Simulation summary

Crystal, Symmetry, Method, Result
YCo2Ga5, #71, DFT-r2SCAN, nearest neighbours (Co–Ga) 2.26 Å; nearest neighbours (Y–Co) 3.21 Å
La2Rh4AuGe3, P-4m2, DFT-r2SCAN, nearest neighbours (Rh–Ge) 2.42 Å; nearest neighbours (Rh–Au) 2.65 Å; nearest neighbours (La–Rh) 3.16 Å
Zr2Ti2In3, #65, DFT-r2SCAN, nearest neighbours (Ti–Ti) 2.74 Å; nearest neighbours (Zr–Ti) 2.91 Å; nearest neighbours (Ti–In) 3.01 Å; nearest neighbours (In–In) 3.03 Å
HfCl4, #15, r²SCAN+rVV10, nearest neighbours (Hf–Cl) 2.31 Å
half-Heusler ZrNiBi, -, DFT-r2SCAN, nearest neighbours (Ni–Bi) 2.70 Å; nearest neighbours (Zr–Ni) 2.70 Å
Ba2MgZn2, #15, DFT-r2SCAN, nearest neighbours (Zn–Zn) 2.57 Å; nearest neighbours (Mg–Zn) 3.09 Å; nearest neighbours (Ba–Zn) 3.44 Å
IrO(Se2O5)(SeO3), #9, r²SCAN+rVV10, nearest neighbours (Se–O) 1.61 Å; nearest neighbours (Ir–O) 1.75 Å
Ba2GeO4, P21/m, DFT-r2SCAN, nearest neighbours (Ge–O) 1.76 Å; nearest neighbours (Ba–O) 2.63 Å
Y2Fe6Co6P7, #174, DFT-r2SCAN, nearest neighbours (Co–P) 2.13 Å; nearest neighbours (Fe–P) 2.24 Å; nearest neighbours (Y–P) 2.82 Å
BaGd2Se4, #62, r²SCAN+rVV10, nearest neighbours (Gd–Se) 2.85 Å; nearest neighbours (Ba–Se) 3.32 Å
SrNiSnGe2, I4mm, DFT-r2SCAN, nearest neighbours (Ni–Ge) 2.42 Å; nearest neighbours (Ni–Sn) 2.54 Å; nearest neighbours (Sr–Sn) 3.32 Å
Cs3Na2Cl5, Immm, r²SCAN+rVV10, nearest neighbours (Na–Cl) 2.68 Å; nearest neighbours (Cs–Cl) 3.50 Å
LiAgFeBr5, #15, r²SCAN+U+rVV10, nearest neighbours (Fe–Br) 2.33 Å; nearest neighbours (Ag–Br) 2.58 Å; nearest neighbours (Li–Br) 2.59 Å
La2Rh2Cu, #71, DFT-r2SCAN, nearest neighbours (Rh–Cu) 2.61 Å; nearest neighbours (La–Rh) 2.90 Å
Fr2NiCrS4, #2, r²SCAN+rVV10, nearest neighbours (Cr–S) 2.15 Å; nearest neighbours (Ni–S) 2.18 Å; nearest neighbours (Fr–S) 3.57 Å
LiTl3Mo2O8, P63mc, DFT-r2SCAN, nearest neighbours (Mo–O) 1.74 Å; nearest neighbours (Li–O) 1.86 Å; nearest neighbours (Tl–O) 2.61 Å
Rb6AgI5, #12, r²SCAN+rVV10, nearest neighbours (Rb–Ag) 3.61 Å; nearest neighbours (Rb–I) 3.64 Å
Hf2MnGa6, #12, DFT-r2SCAN, nearest neighbours (Mn–Ga) 2.43 Å; nearest neighbours (Hf–Ga) 2.79 Å
Cs2AcPu2O7, I4/mmm, r²SCAN+U, nearest neighbours (Pu–O) 2.02 Å; nearest neighbours (Ac–O) 2.80 Å; nearest neighbours (Cs–O) 3.08 Å
C9H15ClN2O3, #4, r²SCAN+rVV10, nearest neighbours (H–O) 0.98 Å; nearest neighbours (H–N) 1.02 Å; nearest neighbours (C–H) 1.08 Å; nearest neighbours (C–O) 1.23 Å; nearest neighbours (C–C) 1.39 Å; nearest neighbours (H–Cl) 2.07 Å
La4Bi2SbTe, #10, r²SCAN+rVV10, nearest neighbours (La–Sb) 3.26 Å; nearest neighbours (La–Bi) 3.27 Å; nearest neighbours (La–Te) 3.29 Å
Li2SrPaF8, #82, DFT-r2SCAN, nearest neighbours (Li–F) 1.89 Å; nearest neighbours (Pa–F) 2.28 Å; nearest neighbours (Sr–F) 2.46 Å
NaZn2BO4, #121, DFT-r2SCAN, nearest neighbours (B–O) 1.49 Å; nearest neighbours (Zn–O) 1.97 Å; nearest neighbours (Na–O) 2.30 Å
GaPSe4, #15, r²SCAN+rVV10, nearest neighbours (P–Se) 2.22 Å; nearest neighbours (Ga–Se) 2.41 Å